Crystal, Space group, Theory, Remark, Volume [Å³ per atom]
AuC2Na, P4/mmm, r²SCAN, -, 18.2
CaSe2Sn, P4/mmm, MS2, -, 26.4
C3GeSi, Cm, MACE-MPA-0 (machine-learned potential), -, 10.4
Co6P6TiZr2, Fmmm, GGA-PBEsol, doubtful: it relaxed to a cell whose proportions differ from the given one's by over 8%, 12.2
Pt3Rh5, P4/mmm, r²SCAN, -, 14.3
Cs2UO4, I4/mmm, GGA-PBEsol, -, 20.2
P3Ru, P-1, PET-MAD-S 1.6+D3(BJ) (machine-learned potential), -, 15.1
AgCa5Pd4, P4/mmm, MACE-MPA-0 (machine-learned potential), -, 22.6
NiPtY, P-62m, GGA-PBEsol, -, 17.0
AsSbSiZn, I212121, HSE, -, 24.5
CdSe2Te3Zn4, R3m, HSE, -, 27.8
BC4CuN4, P-43m, r²SCAN, -, 15.6
GeNi2Pd2Sn, P-1, HSE, -, 14.6
Sc8P2As2BiSb3, C2/m, r²SCAN, -, 22.7
Pd4Ti, I4/m, r2SCAN+SOC, -, 14.9
Cr9W4, R-3m, GGA-PBEsol, -, 12.7
Al2Ge4Sr3, C2/m, r²SCAN, -, 24.6
ordered Si0.5Ge0.5O2, I-4, rigid-ion Morse (force field), doubtful, 18.9
Rb2KTcO4, I-4, SevenNet-l3i5 (machine-learned potential), -, 21.4
Bi2Ga2Hf3Pt4Zr, C2, r²SCAN, -, 21.1
CdNaO2Rb, C2/c, r²SCAN, -, 18.0
In5Pt, I4/mcm, r²SCAN, -, 23.1
Sc4TeSe5, C2, HSE, -, 25.2
W3SiO8, C222, GGA-PBEsol, -, 10.6
Hf3Li4Pb4Rh4Ti, P-43m, MACE-MPA-0+D3(BJ) (machine-learned potential), -, 16.4
Co7Ni2, P-31m, PET-OMat-S (machine-learned potential), -, 10.8
Cu3AsTe4, Fmm2, GGA-PBEsol, -, 25.9
BiLiSr, Pnma, r²SCAN, -, 29.0
Ga2Mg6Zn, P-62m, HSE, -, 19.9
Ag2CuSn2, Fmmm, rVV10, -, 21.1
Al3HfNiPt2Ti2, Amm2, BLYP, -, 16.6
Zr2ZnN, Cmcm, optPBE-vdW, -, 15.9